Simulation summary

DFT (PBEsol) predicts that Ru3Ta3Ni2 [P4mm, No. 99] has a V/N of 14.3 A^3/atom.
r2SCAN meta-GGA gives a (100) slab of Y2ScIn2 [P4/mbm, No. 127] (11.7 Å thick) an electronic DOS in a window of about ±0.2 eV centered on the Fermi energy of 0.948 states/eV per atom.
r2SCAN meta-GGA gives a boron dopant on a nitrogen site (B_N) in anti-NiAs-type NbN (on 1 of 18 sublattice sites) an electronic DOS in a window of about ±0.4 eV centered on the Fermi energy of 0.256 states/eV per atom.
r2SCAN meta-GGA predicts that a palladium dopant on a copper site (Pd_Cu) in SrAgCu [I-4m2, No. 119] (on 1 of 10 sublattice sites) has an energy of substitution of -0.94 eV.
HSE06 hybrid DFT gives a (110) slab of Zr8Au [I4/mmm, No. 139] (13.5 Å thick) (remark: doubtful: it includes the strain energy of another functional's geometry) a specific surface energy of 1.78 J m-2.
r2SCAN meta-GGA gives a (11-20) slab of Mg4Ir2GeSi [P-6m2, No. 187] (8.4 Å thick) a work function φ of 4.19 eV.
HSE06 hybrid DFT predicts that the neutral gallium vacancy (V_Ga) (site 3 of 3) in In3Ga3As4Sb2 [Pm, No. 6] (24-atom simulation cell) has a theoretical gap between the highest occupied and lowest unoccupied levels of 0.000 eV.
DFT (PBEsol) predicts that the neutral rubidium vacancy (V_Rb) (13-fold site) in Rb5RhSeO2 [P4/mmm, No. 123] (36-atom simulation cell) has a cell spin magnetic moment of 7 μB and a highest spin magnetic moment among all atomic sites of 0.885 μB.
r2SCAN meta-GGA predicts that a lutetium dopant on a titanium site (Lu_Ti) in cubic TiS2 (on 1 of 16 sublattice sites) has a lattice constant a of 9.878 Å, a doped-site bond distance d_avg, averaged over the 6 nearest neighbours of 2.626 Å and a per-atom volume change ΔV/V0 of 2.058 %.
HSE06 hybrid DFT predicts that an oxygen dopant on a fluorine site (O_F) (site 1 of 3) in a sheet of In3SeF7 (on 1 of 21 sublattice sites) has an energy of substitution of 3.63 eV.
DFT-LDA predicts that the neutral silicon vacancy (V_Si) (site 4 of 9) in ordered Sn0.4375Si0.5625 [Cm, No. 8] (48-atom simulation cell) (remark: doubtful: a label or description may not fit the structure that was computed) has a cell spin magnetic moment of 0.000 μB and a highest spin magnetic moment among all atomic sites of 0.000 μB.
r2SCAN meta-GGA gives the (100) surface of Cs2PdHgCl6 [I4/mmm] (11.1 Å film) an E_vac − E_VBM of 6.20 eV.
HSE06 hybrid DFT gives RuCo2NiAl4 [P4/mmm, No. 123] an electronic DOS in a window of about ±0.4 eV centered on the Fermi energy of 0.236 states/eV per atom, a spin polarisation near the Fermi level of 6.52 % and a highest spin magnetic moment among all atomic sites of 1.317 μB.
rVV10 gives an atomically thin sheet of PdF4 [Cmce, No. 64] (number of layers: 2) a cleavage energy Ecl of 0.34 J m-2.
WC predicts that a vanadium dopant on a copper site in theta-Al2Cu [I4/mcm, No. 140] (V doping level: 25%) has an electronic DOS in a window of about ±0.4 eV centered on the Fermi energy of 0.525 states/eV per atom.
PBE0-1/3 gives ordered HfS0.6Se1.4 [P3m1, No. 156] a theoretical largest eigenvalue gap in the neighborhood of the Fermi level of 2.286 eV and a theoretical gap between the highest occupied and lowest unoccupied levels of 2.286 eV.